Computed values

[PET-MAD-S 1.6 (machine-learned potential)] CuAu-I ordered InGaAs2 (P-4m2), -1.5% biaxial strain in the (001) plane: volume = 25.2 A^3/atom
[DFT (PBEsol)] Ga2S2Te (I41md), +2.4% equibiaxial strain in (001): lowest Γ-point phonon frequency excluding acoustic modes (imaginary reported as negative) = 42.88 cm^-1, one-third of the trace of the high-frequency dielectric tensor = 6.644, n∞ (orientational average) = 2.578, optical anisotropy Δn (ne − no) = -0.118
[PET-OMAD-S (machine-learned potential)] HfZr2N3 (C2/m): volume = 11.6 A^3/atom
[DFT (PBE)] ThCr2Si2-type LuIr2Si2 (I4/mmm): volume = 16.3 A^3/atom
[PBEsol+D3(BJ)] InGaSeS (P3m1), at a pressure of 4 GPa: calculated bandgap = 0.70 eV
[DFT-LDA] MoSeTe (P-6m2) (remark: doubtful): reciprocal of the direction-averaged inverse hole effective mass = 1.000 m_0
[SevenNet-0 (machine-learned potential)] NaLiIr2O4 (P2/m): volume = 11.0 A^3/atom
[DFT (PBE)] KNaH2Te2 (Pm): volume = 28.9 A^3/atom